{"formula": "Co5Ni3Si4 (cobalt nickel silicide)", "sg": "Pm", "xc": "r2SCAN", "lattice constant a [Å]": 4.866, "lattice constant b [Å]": 3.668, "lattice constant c [Å]": 6.995}
{"formula": "purple plague (AuAl2)", "case": "rhenium on the gold site (ReAu), 1 out of 16", "xc": "HSE06", "remark": "doubtful", "density of states within about 0.4 eV of the Fermi level [states/eV per atom]": 0.331}